Simulation summary

formula  space group  system  experiment  functional  remark  result
VSn2TaSe8  P2/m  Te substituting for Se (next to 1 Sn and 2 Ta), 1 in 16  -  r²SCAN+D3(BJ)  -  near-Fermi-level density of states (DOS, window half-width ≈ 0.4 eV) 0.403 states/eV per atom
Zr2N  I41/amd  (001) surface, 9.5 Å film  -  HSE06 hybrid DFT  -  computed band gap E_g 0.00 eV
NiPtBi₂  P3̄m1, trigonal  -  -  r2SCAN meta-GGA  -  formation energy from the elements -0.13 eV per atom
NbPt₂(1 1 0) slab  I4/mmm, tetragonal  9.6 Å film  -  r²SCAN+rVV10+SOC  doubtful: it includes the strain energy of another functional's geometry  surface energy per unit area 2.18 J/m²
YMnFeGe₂  F222, orthorhombic  -  -  PBEsol+DMFT  -  maximum long-time d-shell magnetic moment in the paramagnetic phase 2.399 Bohr magnetons; maximum short-time (τ = 0) d-shell moment 2.858 Bohr magnetons
L12-ordered CoPt₃(1 1 1) slab  -  6.6 Å film  -  GGA-PBEsol  -  near-Fermi-level density of states (DOS, window half-width ≈ 0.2 eV) 1.528 states/eV per atom; spin polarisation of the electronic states near the Fermi level -51.65 %; maximum local spin moment 2.086 Bohr magnetons
Sr₂ZnPAs  P2₁/m, monoclinic  -  -  HSE06 hybrid DFT  -  volume 28.1 Å^3/atom
Nb₄AlC₂As  P6̄m2, hexagonal  -  -  HSE06 hybrid DFT  -  near-Fermi-level density of states (DOS, window half-width ≈ 0.4 eV) 0.303 states/eV per atom
CaCdPH  P63mc  -  -  HSE06 hybrid DFT  -  m_e* 0.44 m₀
Ti₂AlC(112̄0) slab  R3m, rhombohedral  6.1 Å film  bulk Ti2AlC (MAX phase, P63/mmc): band gap 0 eV (a metal, no gap)  HISS  -  computed band gap E_g 0.00 eV
TiSe₅  Cmcm, orthorhombic  Te-on-Se substitution (TeSe) (3-fold site), 10% Te  -  r²SCAN+D3(BJ)  -  computed gap between the highest occupied and lowest unoccupied levels 0.041 eV
ZrSnO4  I-4m2  -  -  GGA-PBEsol  -  volume 14.1 Å^3/atom
LaRu₂SiAs  I4mm, tetragonal  -  -  SG4  doubtful: it includes the strain energy of another functional's geometry  formation energy from the elements -0.90 eV per atom
As₄O₂SeS₃  Cm, monoclinic  -  -  rev-vdW-DF2  doubtful  orientationally averaged effective hole mass (harmonic average) 1.040 m₀
Cd₂Zn₄S₃Se₃  P3m1, trigonal  neutral interstitial S (Sᵢ), 48-atom cell, from the pure elements  -  optB88-vdW  doubtful: it includes the strain energy of another functional's geometry  energy of formation 1.50 eV
InGaNb₂O₈  P2, monoclinic  -  -  r2SCAN meta-GGA  -  formation energy from the elements -2.57 eV per atom